First-principles data

SrV2O5 [Pmmn], temperature: 300, grain: 50, mass of: O, mass: 160.0 by Boltzmann equation in r2SCAN+U, with O's mass set to 160 => average phonon linewidth-to-frequency ratio at 300 K from the r2SCAN+U Boltzmann transport equation with the mass of one element modified 1.84 %, relative coherence contribution to the lattice thermal conductivity at 300 K (BTE, r2SCAN+U, mass of one element modified) 4.57 %, relative contribution of four-phonon processes to the scattering of heat-carrying modes at 300 K, from the r²SCAN+U Boltzmann transport equation with the atomic mass of one element modified 7.5 %, κ-weighted median phonon MFP at 300 K with mass substitution on one element (Boltzmann transport, r2SCAN with Hubbard U) 19.0 nm
spinel Ni2GeO4, temperature: 300, mass of: Ni, mass: 24.3 by Boltzmann equation in r2SCAN+U, with Ni's mass set to 24.3 => average phonon linewidth-to-frequency ratio at 300 K from the r2SCAN+U Boltzmann transport equation with the mass of one element modified 0.60 %, relative coherence contribution to the lattice thermal conductivity at 300 K (BTE, r2SCAN+U, mass of one element modified) 2.00 %, relative contribution of four-phonon processes to the scattering of heat-carrying modes at 300 K, from the r²SCAN+U Boltzmann transport equation with the atomic mass of one element modified 3.0 %, κ-weighted median phonon MFP at 300 K with mass substitution on one element (Boltzmann transport, r2SCAN with Hubbard U) 101.0 nm
Mn2CrSbO6 [R3], temperature: 300, mass of: Mn, mass: 12.0 by Boltzmann equation in r2SCAN+U, with Mn's mass set to 12 => average phonon linewidth-to-frequency ratio at 300 K from the r2SCAN+U Boltzmann transport equation with the mass of one element modified 1.21 %, relative coherence contribution to the lattice thermal conductivity at 300 K (BTE, r2SCAN+U, mass of one element modified) 2.33 %, relative contribution of four-phonon processes to the scattering of heat-carrying modes at 300 K, from the r²SCAN+U Boltzmann transport equation with the atomic mass of one element modified 7.3 %, κ-weighted median phonon MFP at 300 K with mass substitution on one element (Boltzmann transport, r2SCAN with Hubbard U) 84.5 nm
NaNi2IO6 [R-3], temperature: 300, mass of: Na, mass: 4.0 by Boltzmann equation in r2SCAN+U, with Na's mass set to 4 => average phonon linewidth-to-frequency ratio at 300 K from the r2SCAN+U Boltzmann transport equation with the mass of one element modified 1.98 %, relative coherence contribution to the lattice thermal conductivity at 300 K (BTE, r2SCAN+U, mass of one element modified) 2.04 %, relative contribution of four-phonon processes to the scattering of heat-carrying modes at 300 K, from the r²SCAN+U Boltzmann transport equation with the atomic mass of one element modified 6.5 %, κ-weighted median phonon MFP at 300 K with mass substitution on one element (Boltzmann transport, r2SCAN with Hubbard U) 48.2 nm